Computed values

optB88-vdW//rev-vdW-DF2 run on atomic H adsorbed on Ir(111) precovered with 1.2 (MeCp) per nm², periodic surface cell of 1.61 square nanometres (remark: the same calculation in rev-vdW-DF2 missed its lab check on clean surfaces; the clean surface's cell may differ in width) finished: change in adsorbate binding energy from the clean surface (positive = weakened, negative = strengthened) = 0.08 eV
HSE06-D3(BJ)//r²SCAN+rVV10 run on otherwise clean Si₀.₇₅Ge₀.₂₅(001)-2x1, reaction Cl* + H* → HCl(g) (recombinative desorption) at the two atoms of one dimer (Si-Cl and Si-H), 2.41 nm² simulation cell (remark: r2SCAN+rVV10 missed its lab check on barriers; a higher saddle may lie on the way; one random arrangement of the alloy; the saddle may be that of another motion; the surface rearranged as it relaxed) finished: activation energy barrier (Ea) = 2.46 eV, ΔE‡_rev (referenced to an intermediate) = 0.92 eV, effective energy barrier including the desorption step (largest climb from any state to any later state) = 2.80 eV
binary-encounter-Bethe (BEB) theory on Hartree-Fock orbitals with an ωB97M-V threshold run on gaseous Zn(CF3), name: (trifluoromethyl)zinc (remark: not checked against measurements) finished: electron-impact TICS at 10 eV = 0.181 Å², electron-impact TICS at 12 eV = 0.427 Å², electron-impact TICS at 15 eV = 0.859 Å², electron-impact TICS at 20 eV = 1.64 Å², electron-impact TICS at 30 eV = 3.58 Å², electron-impact TICS at 50 eV = 5.79 Å²
optB88-vdW//r²SCAN+rVV10 run on a-Al₂O₃ slab with 7.2 surface OH per nm², reaction W(CO)6 → W(CO)5* + CO at a full inhibitor layer of aniline (bound by aniline + OH* → C6H6N* + H2O; 4.5 per nm²), less one molecule per cell,, 1.11 nm² periodic slab model (remark: not checked against measurements; one patch of a glass that a learned potential made; the slab has a lower form) finished: E(adsorbed products) − E(separated reactants) = 1.92 eV, reaction energy including product desorption, relative to the separated reactants = 2.05 eV
r2SCAN run on InGaZnO₄ (amorphous, low density, 5.24 g/cm³), O atom (bonded to 2 In and 1 Zn; to 2 In and 2 Zn without the defect; 2.39 Å from the defect) at an O vacancy holding one H (charge -1; as H on metal; the missing O was bonded to 2 In and 1 Zn; nearest metals In at 1.6 Å, In at 1.8 Å, Zn at 2.2 Å, Zn at 2.6 Å and In at 3.4 Å) (remark: not checked against measurements; a learned potential made the glass; metals trap two of the electrons, and in HSE06 such forms are almost never as stable as charge +1; without the cell's charged background, about 0.2 eV higher per unit of positive charge; with the core hole its sign may differ) finished: initial-state O 1s core-level shift (CLS) from the mean O binding energy in the defect-free film = -0.32 eV, defect-induced initial-state shift in the O 1s binding energy of the same atom = -0.32 eV
r²SCAN + Kubo-Greenwood on PBEsol geometries run on TiSi in amorphous form, quenched from the melt, no thermal motion (remark: this method missed its lab check on glasses; a learned potential made the glass) finished: ρ(T → 0) = 203 μΩ cm
r²SCAN+SOC + Boltzmann transport with a constant mean free path run on MoNiP2 (P63/mmc), r2SCAN structure (remark: not checked against measurements) finished: three-axis average of the transverse orbital MR at a field-mean free path product of 100 T nm = 1.4 %, three-axis average of the transverse orbital MR at a field-mean free path product of 1000 T nm = 56 %, relative resistivity change from orbital motion in a longitudinal magnetic field, averaged over three axes at Bℓ = 100 T nm = 0.56 %, relative resistivity change from orbital motion in a longitudinal magnetic field, averaged over three axes at Bℓ = 1000 T nm = 12 %
r²SCAN-D4//ωB97X-D3(BJ) run on gas-phase dissociative electron attachment e⁻ + PMe2(NHtBu) → PMe(NHtBu) + CH3⁻ (remark: not checked against measurements) finished: Eth (thermochemical, 0 K) = 2.78 eV
r2SCAN run on GaRu (Pm3̄m, #221), shear displacement by [001] across the (100) plane (remark: not checked against measurements; this method probably overstates the magnetism) finished: unstable stacking fault energy γ_usf with relaxation only normal to the slip plane = 1225 mJ/m², fractional slip displacement at the energy maximum, relaxed only along the plane normal = 0.5, theoretical shear strength from the maximum slope of the γ-surface slip path, with relaxation only perpendicular to the slip plane = 14.29 GPa
PBE0-D3(BJ)//ωB97X-D3(BJ) run on product adduct in the gas-phase ligand-exchange reaction of MoO₂Cl₂ with AlH₃ to give MoH(O)₂Cl and AlH₂Cl, singlet state (remark: not checked against measurements) finished: 298 K enthalpy referenced to the isolated reactants = -145.2 kJ/mol
HSE06 on r²SCAN geometries run on amorphous In-Ga-O with In:Ga = 1:1, In atom (bonded to 6 O; to 5 O without the defect; 2.57 Å from the defect) at interstitial H (charge -1; as a hydroxyl; nearest metals Ga at 2.4 Å, In at 2.6 Å, In at 2.7 Å, Ga at 2.8 Å and Ga at 2.9 Å) (remark: such values missed their lab check, which had only other elements; a learned potential made the glass; the structure isn't a minimum in HSE06; metals trap two of the electrons, and in HSE06 such forms are almost never as stable as charge +1; includes a lasting rearrangement of the glass) finished: ¹¹⁵In quadrupolar coupling constant C_Q = -111 MHz
r²SCAN+rVV10//rev-vdW-DF2 run on dissociation step *OCCHCO → *CHCO + *CO on the (101̄1) facet of Ru (remark: not checked against measurements) finished: reaction energy for separately adsorbed reactants and products = -0.35 eV
HSE06 run on 4H-SiC, cobalt replacing silicon (CoSi), 4H polytype, charge -1, spin 2, on the hexagonal site of Si, about Cs symmetry, nucleus: Si with 4 C at 1.84 to 1.90 Å, 3.08 Å from the atom with the most spin (remark: the ground state is unsure; the isotropic part lacks core polarization) finished: Fermi-contact hyperfine coupling a for silicon-29 = -2.65 MHz, anisotropic ²⁹Si hyperfine constant b (A∥ = a + 2b) = -0.68 MHz
r²SCAN+rVV10 on rev-vdW-DF2 geometries run on bare (100)-oriented copper surface, ordered monolayer of the phosphonic acid C12H27O3P (R-PO(OH)2 → RPO3H* + ½ H2, R = dodecyl) (remark: not checked against measurements; a small difference, which magnifies errors) finished: ΔE_rxn per additional molecule for a coverage change from 3.94 to 4.51 nm⁻² (exothermic if negative) = -4.2 eV
HSE06 on r²SCAN geometries run on amorphous InGaZnO_x (In/Ga/Zn molar ratio 1/2/1), Ga atom (neighbours O at 1.81, 1.82 and 1.90 Å; nearest metal Zn at 2.78 Å; 1.78 Å from the defect) with the most spin in its sphere at an O vacancy (charge +1; the missing O was bonded to 1 In, 2 Ga and 1 Zn; nearest metals Ga at 1.8 Å, In at 1.9 Å, Ga at 2.1 Å, Zn at 2.5 Å and Zn at 3.5 Å) (remark: not checked against measurements; a learned potential made the glass; this method's Ga and In couplings were 30 to 70% too small in two measured radicals; the isotropic part lacks core polarization; this form is never the stable one in HSE06) finished: isotropic hyperfine parameter for ⁶⁹Ga = 965 MHz, gallium-69 principal hyperfine value of least magnitude = 898 MHz, ⁶⁹Ga hyperfine principal value (intermediate in magnitude) = 904 MHz, largest-magnitude principal value of the ⁶⁹Ga hyperfine tensor = 1093 MHz
r²SCAN+rVV10 on rescaled rev-vdW-DF2 geometries run on Cl in place of one Si atom in the top plane of the Si/Ti-terminated C54-TiSi2(131) surface, lattice parameters a < b < c, Cl moves off the lattice site on relaxation (remark: the same calculation in rev-vdW-DF2 missed its lab check on pure metals) finished: substitution energy ΔE_sub (Cl source: HCl gas minus 0.5 H₂, Si sink: solid Si) = -1.77 eV, segregation energy ΔE_seg referenced to a like site 4.6 Å beneath the surface (negative values favour this site) = -3.50 eV
r2SCAN run on an O vacancy with added Cl near the interface of amorphous Al2O3 on amorphous InGa3Zn2O8, 0.7 Å into the amorphous Al2O3 from interface 1 (remark: one site in one model; shallow levels aren't counted) finished: stable charge state across the a-InGa₃Zn₂O₈ band gap = 1 e
ωB97M(2)//PBE0-D3(BJ) run on the gas-phase reaction SiH3(NiPr2) + HF → SiH2F(NiPr2) + H2 finished: reaction enthalpy change, ΔH_rxn (298 K) = -144.6 kJ/mol
rev-vdW-DF2 run on bare (110)-oriented tungsten surface, ordered monolayer of the phosphonic acid C18H39O3P (R-PO(OH)2 → RPO3* + H2, R = octadecyl), coverage 4.72 molecules nm⁻², 1 per surface cell finished: number of tail bonds in the gauche conformation = 0 per cell, average number of molecule–surface bonds = 3 per molecule, average O(molecule)–W(surface) bond distance = 2.05 Å
r²SCAN+rVV10 run on OH adsorbed on bare β-Mo2N(001), coverage 0.69 per nm², intact (remark: the surface is metastable, as it has a lower form) finished: shortest bond from adsorbate O to surface Mo = 1.95 Å, maximum adsorption-induced O–H bond length change = -0.010 Å
r2SCAN run on amorphous Ga2O3, O atom (bonded to 3 Ga; 2.92 Å from the defect) at an O vacancy holding one H (charge -1; as H on metal; the missing O was bonded to 3 Ga; nearest metals Ga at 1.3 Å, Ga at 1.6 Å, Ga at 2.6 Å, Ga at 3.5 Å and Ga at 3.5 Å) (remark: such values missed their lab check; a learned potential made the glass; metals trap two of the electrons, and in HSE06 such forms are almost never as stable as charge +1) finished: ¹⁷O C_Q = 6.54 MHz, asymmetry ηQ of the quadrupole coupling tensor = 0.19
r2SCAN run on Al (Fm3̄m, #225), Ru–Ru solute pair (both atoms on Al lattice sites), 108-atom host supercell finished: distance between the two ruthenium atoms in the most energetically favorable arrangement found = 4.83 Å
HSE06 + Boltzmann transport with a constant mean free path run on Chevrel phase Mo₆LiSe₈ (R3̄, #148), at the r2SCAN equilibrium geometry (remark: the same calculation in r2SCAN missed its lab check; the mean Hall coefficient's sign depends on the scattering that is assumed) finished: 295 K ordinary Hall coeff. (low field, B along a, − for electrons, + for holes) = 11.9 ×10⁻¹⁰ m³/C, ordinary weak-field Hall coefficient at 295 K with the field along the c axis (negative for electron-like carriers) = 7.29 ×10⁻¹⁰ m³/C, direction-averaged ordinary low-field Hall coefficient RH at 295 K (negative for electrons) = 10.3 ×10⁻¹⁰ m³/C
harmonic transition-state theory on optB88-vdW//rev-vdW-DF2 run on the reaction Zn(C2H5)2F* → Zn(C2H5)F* + C2H5* on Mo(110) (remark: the same calculation in rev-vdW-DF2 missed its lab check on barriers; a bond is so stretched that an adsorbate may be little more than its pieces; only an estimate, as no saddle converged) finished: 200 °C forward rate constant, log10(k/s⁻¹) = 10.5, 300 °C forward rate constant, log10(k/s⁻¹) = 10.8, 400 °C forward rate constant, log10(k/s⁻¹) = 11.0